Calculated properties

Pu3PbK3Se8 (R-3m, No. 166); r2SCAN+rVV10; abs(m_spin) on Pu (SOC): 4.21 Bohr magnetons; net μ_spin (SOC): 12.58 μB per formula unit
GdNp2O2Se3 (I4/mmm); r2SCAN meta-GGA; abs(m_spin) on Gd (SOC): 6.95 Bohr magnetons; abs(m_spin) on Np (SOC): 2.85 Bohr magnetons
Pt9Cr2Hf (P4/mmm, No. 123); r2SCAN meta-GGA; abs(m_spin) on Cr (SOC): 3.16 Bohr magnetons; net μ_spin (SOC): 6.00 μB per formula unit
Ta2EuRaO7 (Immm, No. 71); r2SCAN meta-GGA; abs(m_spin) on Eu (SOC): 6.58 Bohr magnetons
PuThNa2F8 (I-4m2, No. 119); r2SCAN+U; abs(m_spin) on Pu (SOC): 4.98 Bohr magnetons; net μ_spin (SOC): 5.84 μB per formula unit
CaPdNpSe3 (P21/m); r2SCAN meta-GGA; abs(m_spin) on Np (SOC): 3.22 Bohr magnetons; net μ_spin (SOC): 3.39 μB per formula unit
Pd5Mn2Sb (Pbam, No. 55); r2SCAN meta-GGA; abs(m_spin) on Mn (SOC): 4.26 Bohr magnetons
Ga2TaZr2 (P4/mbm, No. 127); r2SCAN meta-GGA; abs(m_spin) on Ta (SOC): 0.43 Bohr magnetons
PtPd2Ni6 (P4_2/mnm, No. 136); r2SCAN meta-GGA; abs(m_spin) on Ni (SOC): 0.90 Bohr magnetons; abs(m_spin) on Pd (SOC): 0.27 Bohr magnetons; abs(m_spin) on Pt (SOC): 0.31 Bohr magnetons; net μ_spin (SOC): 5.75 μB per formula unit
AgRaF6 (R-3m, No. 166); r2SCAN meta-GGA; abs(m_spin) on Ag (SOC): 0.46 Bohr magnetons; net μ_spin (SOC): 1.00 μB per formula unit
IrRh2Fe (I4/mmm, No. 139); r2SCAN meta-GGA; abs(m_spin) on Fe (SOC): 3.28 Bohr magnetons
UFeO4 (Pca2_1, No. 29); r2SCAN+U; abs(m_spin) on Fe (SOC): 3.41 Bohr magnetons
AuCoNb2 (P4/mmm, No. 123); r2SCAN meta-GGA; abs(m_spin) on Co (SOC): 1.53 Bohr magnetons
K2Fe(TeO4)2·2H2O (P-1); r2SCAN+U; abs(m_spin) on Fe (SOC): 3.49 Bohr magnetons
PtIr6Co (C2/m, No. 12); r2SCAN meta-GGA; abs(m_spin) on Co (SOC): 1.99 Bohr magnetons; net μ_spin (SOC): 2.34 μB per formula unit
SnCoHf (F-43m, No. 216); r2SCAN meta-GGA; abs(m_spin) on Co (SOC): 1.00 Bohr magnetons